Y2RuCo (P4/mmm), Ni substituting for Co, 1 in 8
functional: DFT-r2SCAN
remark: doubtful: the cells may be in different spin or electronic states, so their differences needn't come from the stated change
density of states within about 0.4 eV of the Fermi level: 0.692 states/eV per atom
net spin moment of the cell: 4.375 μB